First-principles data

[PBE] Sr2HfO4 in Pbam, (010) surface, 5.2 Å film: mean distance to the nearest neighbour = 2.162 Å, distance between the film's outermost nuclei = 3.611 Å, shortest distance between two atoms = 2.068 Å
[PBE] (11-20)-oriented HgTiN2 surface in P3m1, film 3.4 angstroms in thickness: mean distance to the nearest neighbour = 1.874 Å, distance between the film's outermost nuclei = 1.739 Å, shortest distance between two atoms = 1.759 Å
[PBEsol] (1 1 0)-oriented MoGeSi surface in I4mm, film 4.6 angstroms in thickness: mean distance to the nearest neighbour = 2.517 Å, distance between the film's outermost nuclei = 2.552 Å, shortest distance between two atoms = 2.468 Å
[PBE+D3(BJ)] CuSnO2 in P4mm, freestanding sheet, layer count 2: mean distance to the nearest neighbour = 2.023 Å, height between the outermost atoms = 5.937 Å, mean spacing of the layers = 4.382 Å